| crystal | space group | system | method | result |
|---|---|---|---|---|
| ScZn$_2$ | No. 194 | - | SG4 | density of states within about 0.4 eV of the Fermi energy 0.843 states/eV per atom |
| ordered MnAl$_{2.5}$Ga$_{0.5}$ | No. 65 | - | SevenNet-0 (machine-learned potential) | atomic volume 13.9 A^3/atom |
| Pd$_2$Cu | No. 139 | - | DFT-r2SCAN | atomic volume 13.8 A^3/atom |
| Mg$_4$Au$_3$Cu | No. 166 | (11$\bar{2}$0) surface, 9.1-Å-thick slab | DFT-HSE06 | calculated E$_{gap}$ 0.00 eV |